Calculated properties

formula; space group; case; method; remark; result
tetragonal AgInS2; -; under +1.5% shear between [100] and [001]; DFT (r2SCAN); -; frequency of the lowest Γ-point optical mode (negative values denote imaginary frequencies) 31.80 1/cm
Gd3Sc3TeO12; R3; -; SOGGA11; doubtful: it relaxed to a cell whose proportions differ from the given one's by over 8%; volume 14 A^3/atom
YSc2In3N6; P-3m1; -; RS-DDH; -; calculated lowest direct bandgap 1.982 eV
Ca2La2Ru; P4/mmm; -; DFT (r2SCAN); -; "length of lattice vector a 5.458 Å; cell length c 5.998 Å; theoretical density 4.266 g/cm3; mean nearest-neighbour distance 3.009 Å"
Sr4Au4As3P; Imm2; -; DFT (r2SCAN); doubtful; electron band mass 0.33 m₀
W2RuNi; Pmm2; -; revTPSS; doubtful: the average over energy may be far from the value at the Fermi level itself, and can even change the other way; density of states within about 0.2 eV of the Fermi energy 0.910 states/eV per atom
TiSi; P63/mmc; -; hybrid DFT (HSE06); -; volume 15 A^3/atom
YAuZnIn; F-43m; with the lattice vectors of ScAuZnIn; DFT (r2SCAN); -; "density of states within about 0.2 eV of the Fermi energy 0.261 states/eV per atom; average Fermi velocity 10.28 10⁵ m/s; direction-averaged Drude plasma frequency 6.215 eV; direction-averaged ρλ 13.40 10⁻¹⁶ Ω m²"
half-Heusler VCoGe; -; -; MS2; -; calculated band-gap energy 1.1 eV
In2AlP2As; P3m1; +1% (0001) biaxial strain; PET-OMat-S (machine-learned potential); -; volume 26 A^3/atom
TiNbRu2; Fm-3m; -; DFT-PBEsol; -; "Voigt-Reuss-Hill Poisson ratio ν_VRH 0.363; longitudinal sound velocity vl (polycrystalline) 5.980 km s⁻¹; polycrystalline transverse sound velocity 2.770 km s⁻¹; elastic Debye temperature θD 378.3 K"
AlGa2NO7; Cm; -; DFT (r2SCAN); -; mean distance d_avg of the 4 nearest atoms from the N site 1.556 Å